Simulation summary

Compound & Space group & Case & Method & Remark & Result \\
\hline
pristine (100) surface of TiN & - & tricarbonyl(trimethylenemethane)ruthenium adsorbed on a full inhibitor layer of bis(dimethylamino)dimethylsilane (bound by SiMe2(NMe2)2 → SiC4H12N* + C2H6N*; 1.1 per nm²), less one molecule per cell,, 1.78 nm² of surface per supercell & transition-state theory on rev-vdW-DF2//r2SCAN+rVV10 & not checked against measurements; its electronic state is in doubt; the adsorbed precursor has a lower state, perhaps behind a barrier; with estimated vibrations & Arrhenius activation energy of molecular desorption (250 °C) 0.72 eV; log10 of the rate constant of molecular desorption in s⁻¹ (150 °C) 11.1; log10 of the rate constant of molecular desorption in s⁻¹ (250 °C) 12.7 \\
underdense amorphous InGaZnO4 of density 5.53 g/cm³ & - & O atom (bonded to 1 In and 2 Ga; 2.78 Å from the defect) at an O vacancy holding two H (charge 0; as two H on metals; the missing O was bonded to 3 In and 1 Ga; nearest metals Ga at 1.9 Å, In at 2.3 Å, In at 2.4 Å, In at 2.8 Å and In at 3.6 Å) & r²SCAN & such values missed their lab check; a learned potential made the glass; includes a lasting rearrangement of the glass & quadrupole coupling C_Q of ¹⁷O 5.47 MHz; field-gradient asymmetry η 0.21 \\
SiCl3CH3(ads) → CH3(ads) + SiCl3(ads) on hexagonal MoSi2(10-11) (Si termination) & - & - & r2SCAN+rVV10//rev-vdW-DF2 & the same calculation in rev-vdW-DF2 missed its lab check & activation barrier from the adsorbed reactant 2.17 eV; energy of the transition state relative to the gas-phase reactant 1.70 eV \\
W(110) (clean surface) & - & C atom (in C8H13Pt; bonded to 3 C and Pt) of reacted Pt(MeCp)Me3 (split into C8H13Pt (on W) and CH3 (on W)), adsorbed at an areal density of 0.88/nm² & r2SCAN+rVV10 & other products may be lower & shortest bond length C-C 1.46 Å; longest bond length C-C 1.50 Å; bond length C-Pt 2.31 Å; height above the adsorbate-free surface's top heavy atom 2.9 Å \\
β-SiC & - & interstitial nitrogen atom (N(i)), most stable geometry for each charge state & r²SCAN & not checked against measurements & relaxation volume (charge +2, Fermi level at the valence band top) 10.4 Å³; relaxation volume (charge +2, Fermi level at the conduction band bottom) 9.5 Å³; slope of the formation energy with tensile biaxial strain in the (001) plane (charge +2, Fermi level at the valence band top, minimum over orientations) -260 meV/%; slope of the formation energy with tensile biaxial strain in the (001) plane (charge +2, Fermi level at the valence band top, maximum over orientations) -77 meV/%; slope of the formation energy with tensile strain under uniaxial stress along [110] (charge +2, Fermi level at the valence band top, minimum over orientations) -138 meV/%; slope of the formation energy with tensile strain under uniaxial stress along [110] (charge +2, Fermi level at the valence band top, maximum over orientations) -31 meV/% \\
C vacancy near the SiO2/4H-SiC interface, with SiO2 on both polar faces & - & SiO2/4H-SiC(000-1) (C face) interface 2, site in the 4H-SiC 5.8 Å from the interface, 4 Si neighbours & HSE06 & one site in one model; this method missed its lab check; includes rebonding & mass-weighted displacement ΔQ between the charge states (0/-2) 5.0 amu^½ Å \\
amorphous In-Ga-Zn oxide (In:Ga:Zn = 3:1:2) & - & O atom (bonded to 2 In, 1 Ga and 1 Zn at 1.92 to 2.31 Å), defect-free, quenched sample 4 & LAK on r2SCAN geometries & such values missed their lab check; a learned potential made the glass; the sign means little, as η is near 1 & quadrupole coupling C_Q of ¹⁷O 2.56 MHz \\
HfSiO4 in the amorphous state & - & reaction Si-O + H2O → Si-OH + H-O of one molecule with one Si-O bond, for one 1.59 Å Si–O bond chosen for a low-energy transition state, attacked Si bonded to 4 O, leaving O bonded to 1 Si and 1 Hf with a bond angle of 117° & rev-vdW-DF2 on r2SCAN+rVV10 geometries & not checked against measurements; a learned potential made the glass; other bonds change too; the search is unsure in glasses with a metal & energy of the molecule beside the bond before it reacts (relative to the free gas and the empty glass) -1.55 eV \\
the gas-phase dissociative ionization e⁻ + AlMe(NMe2) → Al(NMe2)⁺ + CH3 + 2 e⁻ & - & - & PBE0-D3(BJ)//ωB97X-D3(BJ) & not checked against measurements & thermochemical threshold energy at 0 K 9.45 eV \\
SiGe:Sb (F-43m, [Sb] = 1.5×10²¹ cm⁻³, 6.25% of the Si sublattice) & - & chemically ordered alloy, periodic neutral impurities, r2SCAN lattice of the undoped host, spin-orbit coupling neglected & TASK on r2SCAN geometries & not checked against measurements; the sampled k-points may miss some valleys & Fermi level above the conduction band edge 0.363 eV \\
vacant O site near the boundary between non-crystalline HfO2 and non-crystalline InGaZn4O7 & - & 1.8 Å into the amorphous HfO2 from interface 1, total charge 0, reaction: the O vacancy + H2 → 2 H on its cations & r2SCAN + harmonic transition-state theory & one path at one site in one model; may include a change elsewhere in the stack; only H's modes are counted, with one too many at the saddle; no tunnelling; not checked against measurements & kinetic isotope effect on the reverse rate, hydrogen over deuterium (at 125 °C) 2.0; kinetic isotope effect on the reverse rate, hydrogen over deuterium (at 400 °C) 1.4 \\
Au & Fm-3m & Se on Au's site at the intrinsic stacking fault on (111), relative to its site in the bulk & RPBE on rescaled r2SCAN geometries (VASP) & not checked against measurements & site energy (1.2 Å from the fault's middle, in hexagonal stacking) -0.082 eV; site energy (3.6 Å from the fault's middle, in cubic stacking) -0.045 eV \\